Simulation summary

Formula & Symmetry & System & Theory & Computed bandgap energy [eV] & observed \\
\hline
rhombohedral Lu2GaTe & R-3m, #166 & - & hybrid DFT (HSE06) & 0.0 & - \\
tetragonal ordered Ba0.25Sr0.75ClI & I4mm, #107 & - & DFT (r2SCAN) & 3.4 & - \\
monoclinic AgPO3 & C2/m, #12 & on the lattice of AgAsO3 & HISS+SOC & 3.2 & - \\
tetragonal BaO & P42/mnm, #136 & - & GW (G0W0 from HSE06) & 3.0 & BaO (rocksalt, Fm-3m): band gap = 4.0 eV \\
FeB-type HfSi & - & +1.5% biaxial strain in the (100) plane & DFT (PBEsol) & 0.0 & - \\
Pb2TeCl2 & R-3m & - & r2SCAN+rVV10 & 2.1 & - \\
tetragonal HgF & I4/mmm, #139 & - & mBEEF & 2.1 & - \\
hexagonal MgGa2 & P-62m, #189 & - & DFT (r2SCAN) & 0.0 & - \\
orthorhombic B6NP5 & Pmm2, #25 & - & DFT-LDA & 0.9 & - \\
AuSn2Bi3 & Cc & - & HISS & 0.0 & - \\
monoclinic ordered W0.5Mo0.5Si0.5Ge1.5 & Cm, #8 & - & SCAN & 0.0 & - \\
BaNiSO & Cmcm & - & AM05 & 0.0 & - \\
tetragonal CoAg5 & P4/mmm, #123 & - & PBEsol+SOC & 0.0 & - \\
rhombohedral K3NbSeTe3 & R3m, #160 & - & DFT (PBEsol) & 1.0 & - \\
orthorhombic Na2FeBr4 & Cmmm, #65 & - & HISS & 5.1 & - \\
rhombohedral ordered Mg0.6Zn0.4Se0.2Te0.8 & R3m, #160 & - & DFT (PBEsol) & 0.7 & - \\
orthorhombic VS & Pnma, #62 & +1% biaxial strain in the (001) plane, other dimensions held & hybrid DFT (HSE06) & 0.0 & - \\
InAl2P2As & I-4m2 & -2.4% uniaxial strain along [110] & hybrid DFT (HSE06) & 2.0 & - \\
Mg2ZnSi & Amm2 & - & DFT (r2SCAN) & 0.0 & - \\
fergusonite LuNbO4 & C2/c & +2.4% uniaxial strain along [100], other dimensions held & hybrid DFT (HSE06) & 5.3 & - \\
triclinic ordered InAl0.5Ga0.5BP3 & P1, #1 & - & DFT (PBEsol) & 0.4 & - \\
orthorhombic Ti2VMoN2 & Imm2, #44 & - & hybrid DFT (HSE06) & 0.0 & - \\
TaRu2Ag & I-4m2 & - & rev-vdW-DF2 & 0.0 & - \\
monoclinic Zn2HgGe3As6 & C2, #5 & - & hybrid DFT (HSE06) & 0.0 & - \\